DFT (PBE) run on MnCuZn2 (P4/mmm, tetragonal) finished: unit-cell parameter a = 2.713 Å, cell parameter along the c axis = 7.184 Å, theoretical density = 7.830 g cm⁻³, mean NN distance = 2.623 Å, shortest interatomic contact = 2.619 Å
PBE+D3(BJ) run on BiSbS3 (Cm, monoclinic), sheet, 2 layers finished: ionization potential = 5.74 eV
rev-vdW-DF2 run on AgSb2AlSe5 (P3m1), sheet, 2 layers finished: mean NN distance = 2.729 Å, separation of the outermost nuclei along the surface normal = 29.08 Å, average interlayer spacing = 15.84 Å
DFT (r2SCAN) run on Hf2Ta3NbC6 (Pm, monoclinic), neutral hafnium monovacancy (V_{Hf}) (site 2 of 2), 24-atom cell, from the pure elements finished: E_f = 6.22 eV